Within r2SCAN ΔSCF on r2SCAN+rVV10 geometries, a surface Si atom (bonded to 3 Si, and to Cl of the adsorbate; 0.3 Å below the adsorbate-free surface's top heavy atom; one of 2 alike) beside reacted HfCl4 (split into Cl2Hf (on Si) and 2 × Cl (on Si)) on clean Si(100)-p(2×2) surface with asymmetric dimers (surface concentration Γ = 0.85 nm⁻²) (remark: its lab check passed, but had no case like this; other products may be lower) is found to have a BE(Si 2p3/2) relative to E_vac of the surface prior to adsorption (single-line experimental calibration) of 105.08 eV, a Si 2p3/2 core-level shift with respect to the substrate line of 0.84 eV, an initial-state contribution to the substrate-referenced silicon 2p3/2 binding-energy shift of 0.66 eV and a final-state term of ΔE_B(Si 2p3/2) relative to the substrate peak of 0.18 eV.